{"formula": "monoclinic ordered GaP0.2As0.4Sb0.4", "sg": "Cm, monoclinic", "case": "(0 1 0) surface plane, 8.2 Å film", "xc": "DFT (PBEsol)", "surface energy [J/m²]": 0.6}
{"formula": "monoclinic TaAu5", "sg": "C2/m, monoclinic", "case": "(1 0 0) surface plane, 11.9 Å film", "xc": "r²SCAN+rVV10", "surface energy [J/m²]": 1.3}
{"formula": "ScPdSi", "sg": "Pnma", "case": "(001) surface, 3.7 Å film", "xc": "DFT (PBEsol)", "surface energy [J/m²]": 1.8}
{"formula": "monoclinic LuYO4", "sg": "Cm, monoclinic", "case": "(0 1 0) surface plane, 7.3 Å film", "xc": "TM", "remark": "doubtful: it includes the strain energy of another functional's geometry", "surface energy [J/m²]": 1.6}
{"formula": "tetragonal Pt3Cu4", "sg": "I4/mmm, tetragonal", "case": "(1 0 0) surface plane, 6.8 Å film", "xc": "HSE06 hybrid DFT", "remark": "doubtful: it includes the strain energy of another functional's geometry", "surface energy [J/m²]": 1.7}
{"formula": "Ta5W", "sg": "P4/mmm", "case": "(110) surface, 9.2 Å film", "xc": "HSE06 hybrid DFT", "remark": "doubtful: it includes the strain energy of another functional's geometry", "surface energy [J/m²]": 2.7}
{"formula": "hexagonal KLiS", "sg": "P6_3/mmc, hexagonal", "case": "(11-20) surface plane, 10.4 Å film", "xc": "DFT-LDA", "remark": "doubtful: it includes the strain energy of another functional's geometry", "surface energy [J/m²]": 0.6}
{"formula": "tetragonal Sc5Co4Pd", "sg": "P4/mmm, tetragonal", "case": "(1 0 1) surface plane, 9.1 Å film", "xc": "r2SCAN meta-GGA", "surface energy [J/m²]": 2.2}
{"formula": "PdIn2", "sg": "Fddd", "case": "(010) surface, 12.3 Å film", "xc": "MACE-MPA-0 (machine-learned potential)", "surface energy [J/m²]": 0.6}
{"formula": "tetragonal Ba2La4Sb3O2", "sg": "I4/mmm, tetragonal", "case": "(1 0 1) surface plane, 4.8 Å film", "xc": "WC", "surface energy [J/m²]": 0.8}
{"formula": "KRhF6", "sg": "R-3", "case": "(11-20) surface, 7.5 Å film", "xc": "SevenNet-l3i5 (machine-learned potential)", "surface energy [J/m²]": 0.1}
{"formula": "orthorhombic CsAuTe", "sg": "Pmma, orthorhombic", "case": "(0 0 1) surface plane, 21.8 Å film", "xc": "PET-OMat-S (machine-learned potential)", "surface energy [J/m²]": 0.0}
{"formula": "monoclinic Ca2Pd2Ga", "sg": "C2/c, monoclinic", "case": "(0 1 0) surface plane, 11.3 Å film", "xc": "HSE06 hybrid DFT", "remark": "doubtful: it includes the strain energy of another functional's geometry", "surface energy [J/m²]": 1.0}
{"formula": "MoNi3", "sg": "P63/mmc", "case": "(10-10) surface, 4.3 Å film", "xc": "DFT (PBEsol)", "surface energy [J/m²]": 2.6}
{"formula": "bct tin", "sg": "I4/mmm, tetragonal", "case": "(1 0 1) surface plane, 7.7 Å film", "xc": "DFT (PBEsol)", "surface energy [J/m²]": 0.5, "expt.": "Sn (I41/amd): mean surface energy 0.68 J/m² (at the melting point)"}
{"formula": "monoclinic AgGeSiP3", "sg": "Cm, monoclinic", "case": "(0 1 0) surface plane, 5.6 Å film", "xc": "DFT (PBEsol)", "surface energy [J/m²]": 0.7}